Simulation summary

compound, space group, system, functional, remark, net spin moment [μ_B/atom]
trigonal Fe7Co2, #164, -, PBEsol, -, 2.29
monoclinic SrFeAl2, #11, -, HSE06, -, 0.00
Fe7Cu, Fm-3m, -, r²SCAN, -, 2.42
CuZrF6, P-31c, -, PBEsol, -, 0.12
cubic VMnFeMg, #216, -, r²SCAN, doubtful, 0.98
CuPbF6, P-31c, -, r²SCAN, -, 0.12
triclinic Ti2VTe4, #2, biaxially strained by +2.4% in the (001) plane, PBEsol, -, 0.00
tetragonal Al2Co5Ni, #139, lattice fixed to that of Fe2Co5Ni, r²SCAN, -, 0.92
orthorhombic Mn2HgS2Te, #44, -, PBEsol, not the ground state, 1.65
orthorhombic SrV10O15, #64, -, r²SCAN, -, 0.54
rhombohedral CoAlF6, #148, -, PBEsol, -, 0.50
monoclinic CuFe2Se4, #12, -, r²SCAN, -, 0.79